Calculated properties

Q: What does GAM give for Zr substituting for Y in YHOS [P21/m] (1 in 8) (remark: doubtful: it includes the strain energy of another functional's geometry)?
A: The substitution energy is 2.5 eV.

Q: What does r2SCAN give for MgCdCuZn3O6 [P3]?
A: The volume is 12 Å³ per atom.